First-principles data

[LAK on r²SCAN geometries] amorphous In-Ga-Zn oxide (In:Ga:Zn = 4:2:3), In atom (bonded to 6 O; 3.99 Å from the defect) at interstitial H (charge -1; as H on metal; nearest metals In at 1.8 Å, Zn at 2.3 Å, In at 2.8 Å, Zn at 3.0 Å and Zn at 3.1 Å) (remark: such values missed their lab check, which had only other elements; a learned potential made the glass; usually not the lowest form at this charge): quadrupole coupling C_Q of ¹¹⁵In = -126 MHz